Calculated properties

Task: estimate the r²SCAN+U+rVV10 shifted to the HSE06 gap result for NaTl₂TiBr₆ in P-1.
Answer: static refractive index n(0) 2.03, high-frequency relative permittivity 4.10, RI at 589 nm 2.10, Δn(λ → ∞) 0.031, birefringence at 589 nm 0.042 and absorption threshold for vertical transitions at α = 1 μm⁻¹ 2.73 eV

Q: What does r²SCAN+rVV10 shifted to the HSE06 gap give for C₄H₁₂Cl₄N₂Pt in Cmce?
A: The static refractive index n(0) is 1.76, the high-frequency relative permittivity is 3.09, the RI at 589 nm is 1.79, the Δn(λ → ∞) is 0.133, the birefringence at 589 nm is 0.149 and the V-number is 35.

Task: estimate the r²SCAN shifted to the HSE06 gap result for TbErCu₂O₄ in P-3m1.
Answer: static refractive index n(0) 2.06, high-frequency relative permittivity 4.26, RI at 589 nm 2.15, Δn(λ → ∞) 0.147, birefringence at 589 nm 0.189 and V-number 17

Q: What does r²SCAN shifted to the HSE06 gap give for YIrO₄ in P2₁/c?
A: The static refractive index n(0) is 3.29, the high-frequency relative permittivity is 10.8, the RI at 589 nm is 3.47, the Δn(λ → ∞) is 0.480, the birefringence at 589 nm is 1.225 and the absorption threshold for vertical transitions at α = 1 μm⁻¹ is 1.31 eV.

Q: What does r²SCAN shifted to the HSE06 gap give for Hf₂ON₂ in P2/c?
A: The static refractive index n(0) is 2.56, the high-frequency relative permittivity is 6.55, the RI at 589 nm is 2.69, the Δn(λ → ∞) is 0.160, the birefringence at 589 nm is 0.192 and the V-number is 15.

Q: What does r²SCAN shifted to the HSE06 gap give for Sm₃InS₆ in Pnnm?
A: The static refractive index n(0) is 2.67, the high-frequency relative permittivity is 7.12, the RI at 589 nm is 2.91, the Δn(λ → ∞) is 0.068, the birefringence at 589 nm is 0.138 and the absorption threshold for vertical transitions at α = 1 μm⁻¹ is 2.32 eV.

Q: What does r²SCAN+rVV10 shifted to the HSE06 gap give for Zn₂In₂S₅ in R3m?
A: The static refractive index n(0) is 2.61, the high-frequency relative permittivity is 6.82, the RI at 589 nm is 2.83, the Δn(λ → ∞) is 0.183, the birefringence at 589 nm is 0.244 and the absorption threshold for vertical transitions at α = 1 μm⁻¹ is 0.94 eV.

Q: What does r²SCAN+U shifted to the HSE06 gap give for Fr₂RbFeF₆ in Fm-3m?
A: The static refractive index n(0) is 1.55, the high-frequency relative permittivity is 2.39, the RI at 589 nm is 1.56, the V-number is 68, the absorption threshold for vertical transitions at α = 1 μm⁻¹ is 6.39 eV and the computed absorption threshold measured from the band-gap energy is 1.12 eV.

Task: estimate the r²SCAN+rVV10 shifted to the HSE06 gap result for PdTeSe₃ in P-1.
Answer: static refractive index n(0) 4.14, high-frequency relative permittivity 17.1, RI at 589 nm 3.93, Δn(λ → ∞) 0.809, birefringence at 589 nm 1.183 and absorption threshold for vertical transitions at α = 1 μm⁻¹ 0.89 eV

Task: estimate the r²SCAN+rVV10 shifted to the HSE06 gap result for LiInPu2Cl8 in P2/m.
Answer: static refractive index n(0) 1.83, high-frequency relative permittivity 3.37, RI at 589 nm 1.89, Δn(λ → ∞) 0.067, birefringence at 589 nm 0.056 and absorption threshold for vertical transitions at α = 1 μm⁻¹ 2.54 eV

Task: estimate the r²SCAN+rVV10 shifted to the HSE06 gap result for Na3GdI3Br3 in R3.
Answer: static refractive index n(0) 1.78, high-frequency relative permittivity 3.17, RI at 589 nm 1.81, Δn(λ → ∞) 0.003, birefringence at 589 nm 0.004 and V-number 33

Q: What does r²SCAN+rVV10 shifted to the HSE06 gap give for RhOF in Pmmn?
A: The static refractive index n(0) is 2.74, the high-frequency relative permittivity is 7.53, the RI at 589 nm is 3.99, the Δn(λ → ∞) is 1.381, the birefringence at 589 nm is 3.848 and the absorption threshold for vertical transitions at α = 1 μm⁻¹ is 2.11 eV.